[r2SCAN+rVV10] clean TiN(100), reaction RuCpEt(CO)2 → Ru(C5H5)Et(CO)* + CO* (RuCpEt(CO)2 = dicarbonyl(cyclopentadienyl)(ethyl)ruthenium) at a full inhibitor layer of aniline (bound by aniline → C6H6N* + ½ H2; 4.5 per nm²), less one molecule per cell,, A = 1.78 nm² per cell (remark: not checked against measurements; from a constrained structure, not a true saddle): saddle-point energy relative to the isolated reactants = 1.35 eV, energy barrier with respect to the adsorbed state = 2.23 eV, increase in TS energy caused by the inhibitor, relative to the uninhibited surface, each at its best site = 1.96 eV